Calculated properties

| Compound | System | Theory | Remark | Result |
|---|---|---|---|---|
| aqueous cleavage of the Si-O bond of SiF3-OGe(OH)3 (a cluster model of SiGe's oxide) by water (helped by H3PO4) | 3 extra explicit H2O, [etchant] = 1 M, associative pathway | ωB97M-V/SMD//B3LYP-D4 | this method missed its lab check; in ωB97M-V/SMD it lies below a neighboring minimum, so is no barrier from that side | ΔG(TS5) vs. separated reactants (H transfer, 25 °C) 31.4 kJ/mol; free energy of the sixth transition state (Si-O bond breaking) relative to the isolated reactants at 25 °C 30.0 kJ/mol |
| gas-phase dissociative ionization e⁻ + AlCl2(SMe) → AlCl(SMe)⁺ + Cl + 2 e⁻ | - | r²SCAN-D4//ωB97X-D3(BJ) | not checked against measurements | 0 K thermochemical threshold energy 12.27 eV |
| amorphous HfO2 with a surface OH density of 6.7 nm⁻² | surface Hf atom (bonded to 6 O, and to Cl of the adsorbate; 3.1 Å below the adsorbate-free surface's top heavy atom) beside the adsorbed product of the step O-H* + HfCl4 → O-HfCl3* + HCl, surface coverage 0.84 nm⁻² | PBEsol ΔSCF on r²SCAN+rVV10 geometries | its lab check passed, but had no case like this; one small patch, and a learned potential made the glass; the product may have lower forms; less sure for a transition metal in a compound | Hf 4f7/2 CLS relative to the substrate component 0.48 eV |
| amorphous In-Ga oxide (In:Ga = 2:1) | In atom (bonded to 6 O; to 7 O without the defect; 2.57 Å from the defect) at an O vacancy (charge +2; the missing O was bonded to 3 In and 1 Ga; nearest metals Ga at 2.1 Å, In at 2.2 Å, In at 2.6 Å, In at 2.6 Å and Ga at 3.3 Å) | r2SCAN meta-GGA | not checked against measurements; a learned potential made the glass; without the cell's charged background, about 0.2 eV higher per unit of positive charge; with the core hole its sign may differ | initial-state ΔBE(In 1s) vs. the In mean in the defect-free film 0.15 eV; initial-state contribution to the In 1s binding energy shift, referenced to the same atom with no defect present -0.06 eV |
| t-phase HfO2 (P42/nmc) with 6.25% Sr (cation-site basis) and 3.12% compensating O vacancies (O-site basis) | εxx = εyy = +2% referred to the polar phase's (111) plane, this phase's own lowest-energy orientation, one SQS realization, Hf30Sr2O62 | r2SCAN meta-GGA | the same calculation in r2SCAN+rVV10 missed its lab check; the tetragonal cell is distorted, and is tetragonal only on average | mean static relative permittivity at constant strain 28.3; zero-frequency out-of-plane permittivity, strain-clamped, with the fourfold axis roughly 55° from the film normal 23.4; smallest principal component of the clamped static dielectric tensor 22.6; intermediate principal low-frequency dielectric constant at constant strain, ionic plus electronic 29.5; highest principal static relative permittivity at constant strain 32.7 |
| fcc-Au Σ5 [001]/(210) STGB | - | r2SCAN meta-GGA | - | smallest distance between two Au atoms 2.73 Å |
| the gas-phase reaction BH2(NEt2) → BH + HNEt2 | - | transition-state theory on PBE0-D3(BJ) | not checked against measurements; the saddle lies below the separated products | log10(k∞/s⁻¹) at 200 °C -39.8; log10(k∞/s⁻¹) at 300 °C -29.7; log10(k∞/s⁻¹) at 400 °C -22.6 |
| an extra H atom in amorphous Ti35Si22N43 | mean over cells | r²SCAN on a learned potential's geometries | a learned potential made the glass; too high, as those sites weren't relaxed in DFT | median energy of its other sites above the most stable 1.27 eV |
| elementary step Ta(CH3O)2(ads) + H(ads) → Ta(CH3O)(ads) + CH3OH(ads) on the Al-terminated (110) surface of Al3Ta | - | r²SCAN+rVV10//rev-vdW-DF2 | the same calculation in rev-vdW-DF2 missed its lab check; the saddle is only one stage's, and another may be higher; DFT didn't follow the whole path | activation energy relative to the separately adsorbed reactants 1.59 eV |
| Cl on O's site in amorphous In-Ga-Zn oxide (In:Ga:Zn = 1:2:1) | at an O site originally bonded to Zn at 1.99 Å, In at 2.16 Å, Ga at 2.18 Å, In at 2.23 Å | DD-PBE0 | a learned potential made the glass; not checked against measurements; one site in one model | V_O filling energy per ½Cl2 (charge 0 vacant, +1 occupied, εF at the CBM, negative if energy is released) -1.21 eV; V_O filling energy per ½Cl2 (charge +2 vacant, +1 occupied, εF at the CBM, negative if energy is released) -2.86 eV |
| t-phase Hf0.5Zr0.5O2 (space group P42/nmc) with 6.25 cation% Ti | zero external stress, random alloy modelled by one Hf15Zr15Ti2O64 SQS | r²SCAN+rVV10 | this method missed its lab check | total energy difference with respect to the polar Pca2_1 polymorph 41.5 meV per formula unit |
| a regular Al-O bond near the interface of amorphous ZrO2 on amorphous Al2O3 | 1.0 Å into the amorphous Al2O3 from interface 1, total charge 0, reaction: among the atoms of Al-O + HF, a step that breaks Zr-F, Zr-F, O-Al, O-H and Al-O and forms O-H, Al-F and Al-F | r²SCAN + transition-state theory with a kT/h prefactor | one path at one site in one model; a more direct path may be much lower; an end point may not be fully relaxed; not checked against measurements | common logarithm of the forward rate coefficient in s⁻¹, with zero-point correction, at 125 °C -5.3; common logarithm of the forward rate coefficient in s⁻¹, with zero-point correction, at 400 °C 2.4; log10(k_reverse [s⁻¹]) at 125 °C, incl. ZPE -7.3; log10(k_reverse [s⁻¹]) at 400 °C, incl. ZPE 1.2 |